Computed values

tetragonal MoB, +1.6% isotropic strain within the (100) plane; OFR2; density of electronic states g(E) within roughly 0.2 eV on either side of the Fermi level 0.348 states/eV per atom; E(ε) − E(0) 9.830 meV per atom; ⟨σ_∥⟩ (tension positive) 9.548 GPa
Pd2PtSn (space group P4/mmm, No. 123), -1.5% isotropic strain within the (001) plane; vdW-DF2 (remark: doubtful: the average over energy may be far from the value at the Fermi level itself, and can even change the other way); density of electronic states g(E) within roughly 0.2 eV on either side of the Fermi level 0.343 states/eV per atom